First-principles data

Calculations on the transition state for the gas-phase silylation reaction In(CH₃)₃ + Si₂Cl₆ → In(SiCl₃)(CH₃)₂ + SiCl₃CH₃ (step 1 of 2 on the singlet surface) with ωB97X-D3(BJ) yield a r_In–C (bond cleaved in the reaction) of 2.27 Å, a Mayer bond order of the In–C bond broken in the reaction of 0.65, a length of the silicon–silicon bond that breaks during the reaction of 2.34 Å, a MBO(Si–Si), bond broken by the reaction of 0.90, an In–Si distance (bond formed in the reaction) of 3.52 Å and a Mayer bond order (MBO) of the In–Si bond created during the reaction of 0.00.